Simulation summary

Within r²SCAN, trigonal NaKPH (space group P3m1) (ε_[11-20] = -1.5%, uniaxial) is found to have a hole effective mass (harmonic mean over directions) of 1.133 m0, an E_strained − E_unstrained of 0.714 meV/atom and a σ (uniaxial, tension positive) of -0.653 GPa. Within LDA, AlInTe3 (space group R3m) is found to have a ΔHf of -0.30 eV per atom.